Calculated properties

rev-vdW-DF2//r2SCAN+rVV10 predicts that the reaction MoO2Cl* → MoO2* + Cl* (further dissociation; following MoO2Cl2 → MoO2Cl* + Cl*; the grafted Mo is bonded to three Ir of the surface) on adsorbate-free Ir(111) (1.02 nm² cell) (remark: not checked against measurements) has an Ea of 0.63 eV and a reverse barrier height Eb,rev of 0.17 eV. RPBE//r2SCAN+rVV10 predicts that the etch step (*Si)(*SiH)SiCl2 + Cl2(g) → (*SiH)SiCl3 + *SiCl (Cl2 breaking the Si-Si back bond; once the site has reacted with 1 HCl) on H/Si(110) at a coverage of one H on every top-layer Si atom (1.25 nm² cell) (remark: r2SCAN+rVV10 missed its lab check on barriers; a lower path may exist) has a forward barrier from the adsorbed state of 1.46 eV, an ETS (relative to separated reactants) of 1.60 eV, a back-reaction barrier of 5.34 eV and an overall Ea (max. rise from any state to a later state) of 1.60 eV. LAK on r2SCAN geometries gives a Zn atom (bonded to 4 O at 1.94 to 2.12 Å) in amorphous InGaZnO4 quenched at 3 K/ps (defect-free, quenched sample 1) (remark: such values missed their lab check; a learned potential made the glass) a C_Q (e²qQ/h) of ⁶⁷Zn of 16.1 MHz. rev-vdW-DF2 gives [Al(NMe2)3]2 adsorbed on bare Cu(111) (coverage 0.67 per nm², intact) (remark: the same calculation in r2SCAN+rVV10 missed its lab check) an adsorption energy (negative if bound) of -0.91 eV.